Calculated properties

Q: What does RPBE//r²SCAN+rVV10 give for the reaction SiH2Cl2(g) + H* → SiH2Cl* + HCl(g) (exchange with a surface group; the molecule's Cl atom bonds to the surface group's H atom, and the rest of the molecule stays on the surface) at a surface N adatom on H-covered GaN(0001) with a 2×2 N-adatom reconstruction (1.05 nm² slab cell) (remark: not checked against measurements)?
A: The E_ads before reaction (negative = bound) is 0.28 eV, the reaction energy with both reactants and products at infinite separation is 0.52 eV, the reaction energy ΔE, separated reactants → adsorbed products (before desorption) is 0.58 eV and the energy needed to release the adsorbed product into the gas phase is -0.06 eV.

Q: What does HISS give for Mo(Al) in alpha-Al2O3 [R-3c, rhombohedral] (spin-polarized, total moment 3 μB at charge state 0 and 2 μB at charge state -1)?
A: The offset ΔQ of the potential energy curve minima for charge states 0 and -1 is 1.21 amu^½ Å and the largest single-atom relaxation between charge states 0 and -1 is 0.09 Å.

Task: estimate the rev-vdW-DF2 result for the band of the Si-Cl stretch of Cl bonded to Si (mixed with the motion of the slab's own bonds; rock of SiH3 bonded to Si; one mode per cell) at the reacting site after the step SiH3Cl(g) → SiH3* + Cl* (at the two atoms of one dimer (bare Si and bare Si)) on otherwise H-terminated Si(001)-2×1 (lateral cell size 2.4 nm²) (remark: the product may have lower forms).
Answer: mean length of the bonds involved in the stretch 2.107 Å

Q: What does DFT-r2SCAN give for an O atom (bonded to 3 In; 2.82 Å from the defect) at interstitial H (charge -1; as H on metal; nearest metals In at 1.8 Å, In at 1.9 Å, Zn at 2.2 Å, Zn at 3.5 Å and In at 3.5 Å) in amorphous In-Zn oxide (In:Zn = 5:1) (remark: such values missed their lab check; a learned potential made the glass; usually not the lowest form at this charge)?
A: The ¹⁷O C_Q is 3.46 MHz and the η (EFG) is 0.16.

Task: estimate the r²SCAN on HSE06 geometries result for Hf on In's site next to Zn on Ga's site in InGaZnO4 [P2/m] (Ga and Zn ordered in rows, charge +1, spin 1/2, on the In site with 6 O at a mean 2.19 Å, about Cs symmetry, nucleus: Zn with 4 O at 1.96 to 1.99 Å, part of the defect, 2.64 Å from the atom with the most spin) (remark: the isotropic part lacks core polarization).
Answer: a_iso(⁶⁷Zn) -12.5 MHz and axial hyperfine parameter b(⁶⁷Zn) (where A∥ = a + 2b) 2.36 MHz

Task: estimate the r²SCAN on HSE06 geometries result for Sc(Zr)–La(Zr) in monoclinic ZrO2 (charge -1, spin 1/2, about C1 symmetry, nucleus: Zr with 7 O at 2.02 to 2.37 Å, 2.09 Å from the atom with the most spin) (remark: this charge is never the stable one; the isotropic part is numerically unsure by about 3 MHz; the isotropic part lacks core polarization; in a test radical the isotropic part was over 25% off the all-electron value).
Answer: isotropic hyperfine parameter a for zirconium-91 12.1 MHz

Task: estimate the DD-PBE0 on HSE06 geometries result for V(P)–Mg(Ga) in GaP (charge +1, spin 1/2, about C3v symmetry, nucleus: P with 4 Ga at 2.36 to 2.37 Å, 5.78 Å from the atom with the most spin, mean of 3 alike) (remark: this charge is never the stable one; the isotropic part lacks core polarization).
Answer: isotropic ³¹P hyperfine coupling constant 8.40 MHz and b(³¹P) (A∥ = a + 2b) 2.94 MHz

Task: estimate the DFT-PBEsol result for H diffusion along the coincidence interface of Ru(0001) with N-terminated WC-type TaN(0001) (matched at 16:13 surface cells, rotated by 13.9°, TaN strained by 2.2% and 2.2%) (remark: the same calculation in r2SCAN missed its lab check; an idealized interface).
Answer: energy of the segregated solute minus that at its most stable site in bulk Ru 0.01 eV

Q: What does RPBE//r²SCAN+rVV10 give for the removal of one surface atom as YBr3(g) on initially bare bixbyite Y2O3(111), after replacing 3.1 O per nm² by 2 Br each (1.94 nm² cell) (remark: not checked against measurements; a rebuilt layer, which a real surface needn't reach; an upper bound)?
A: The energy of removal at the most favourable site found, using surface ligands where any are needed is 4.17 eV.

Q: What does ωB97X-D3(BJ) give for the reactant complex of the gas-phase abstraction Ti(CH3CH(CH3)O)4 + H → Ti(CH3CH(CH2)O)(CH3CH(CH3)O)3 + H2 (2S+1 = 2)?
A: The entropy relative to the separated reactants at 298 K and 1 bar is -69.2 J/(mol K), the Hirshfeld charge of the first reactant fragment is -0.04 e and the net spin population on the first reactant fragment is 0.07.

Q: What does rev-vdW-DF2 give for an ordered monolayer of the carboxylic acid C5H10O2 (R-COOH → RCOO* + ½ H2, R = butyl) on adsorbate-free β-phase Mo2N(001) (3.69 × 10¹⁴ molecules/cm², 2 per cell) (remark: r2SCAN+rVV10's magnetism here may be an artefact)?
A: The number of gauche defects in the tails is 0 per cell, the mean number of adsorbate–substrate bonds is 2 per molecule and the average O–Mo bond length (molecule–surface) is 2.12 Å.

Q: What does DD-r²SCAN give for H(i)–V(Zn) in ZnO (spin-polarized, total moment 1 μB at charge state 0 and 0 μB at charge state -1) (remark: the carrier changes its orbital on the way; such barriers missed their lab check, and real ones can be far lower)?
A: The E_b,n (classical, CC diagram, q = 0 before capture) is 0.31 eV, the non-radiative electron-capture barrier by Marcus theory, starting from charge state 0 is 0.51 eV and the Marcus hole-capture barrier, q = -1 is 0.03 eV.

Q: What does r²SCAN+rVV10 give for TaCl5 adsorbed on an α-cristobalite SiO2(101) slab carrying 4.9 F per nm² (not dissociated, surface concentration 0.61E14 cm-2)?
A: The shortest Ta-F bond length between adsorbate and surface is 2.50 Å and the largest Ta-Cl bond length change upon adsorption is 0.049 Å.

Task: estimate the r²SCAN+rVV10 result for Sn-doped polar orthorhombic Hf0.5Zr0.5O2 (Pca2₁) with Sn on 6.25% of cation sites (in-plane lattice fixed to the polar phase's (111) plane at 0% biaxial strain, most stable orientation of this phase, one Hf15Zr15Sn2O64 special quasirandom structure).
Answer: volume per cation site 33.49 Å³ and average biaxial film stress σ_f (compressive negative) -0.2 GPa

Task: estimate the B3LYP-D4/C-PCM result for INT2 for Ga–As cleavage by HF in the GaAs cluster model Ga(OH)2(H2O)-AsH2 in aqueous solution (6 further explicit waters, etchant at 1 mol/L, a path on which the metal first binds the new group; at this point: with the bond whole and a new group other than water on the metal).
Answer: gallium–arsenic separation along the bond to the leaving group 2.799 Å, Ga-F bond length (entering group) 1.859 Å and angle between the newly formed bond and the leaving-group bond 83 °

Q: What does ωB97M-V/SMD//B3LYP-D4 with 12 explicit outer waters and a learned potential's vibrations give for the aqueous conversion of [Sc(C6H4O2)(H2O)4]⁺ (octahedral, singlet, ligand bound by 2 phenolic O) to [Sc(C6H4O2)(H2O)5]⁺ (capped trigonal prismatic, singlet, ligand bound by 2 phenolic O) (balanced by liquid water; ligand, in any protonation state: catecholate) (remark: not checked against measurements; unsure by about 10 kJ/mol)?
A: The standard Gibbs energy change at 25 °C is 4.0 kJ mol⁻¹.